Calculated properties

Formula & Space group & Functional & Electronic permittivity by r2SCAN \\
\hline
F$_{6}$PdTl$_{2}$ & Fm$\bar{3}$m & r²SCAN & 2.98 \\
beta-lithium metatitanate & C2/c & r²SCAN & 4.37 \\